Simulation summary

crystal & symmetry & theory & remark & magnetic moment per atom [μB/atom] \\
\hline
LiTiAu6 & Fm-3m & r2SCAN meta-GGA & - & 0.26 \\
NO2F & Cmcm & r2SCAN+rVV10 & - & 0.00 \\
BeNiO2 & P3m1 & r2SCAN+U & - & 0.00 \\
zinc blende CdTe & F-43m, No. 216 & r2SCAN+rVV10 & - & 0.00 \\
TbGeO3F & Cmc21, No. 36 & r2SCAN meta-GGA & 4f moments left out & 0.00 \\
DyNiSn & Pnma, No. 62 & r2SCAN meta-GGA & 4f moments left out & 0.00 \\
Co3BO6 & Pnma, No. 62 & r2SCAN meta-GGA & - & 0.00 \\
Cu5Si3 & P63/mcm, No. 193 & r2SCAN meta-GGA & - & 0.00 \\
BaLa2ZnTe5 & I4/mcm, No. 140 & r2SCANh & - & 0.00 \\
CuTe5 & C2/m & rev-vdW-DF2 & - & 0.00 \\
Sc4AsS3 & I4/mmm, No. 139 & r2SCAN meta-GGA & - & 0.00 \\
PbSbSeSF & C2/m, No. 12 & r2SCAN+rVV10 & - & 0.00 \\
CuSi2O5 & Pnma & HSE06 hybrid DFT & the magnetic order is undecided & 0.12 \\
La2O2Te & I4/mmm, No. 139 & r2SCAN meta-GGA & - & 0.00 \\
YTiTaO6 & P2/m & r2SCANh & - & 0.00 \\
Sc6As5Se & C2/m, No. 12 & r2SCAN meta-GGA & - & 0.00 \\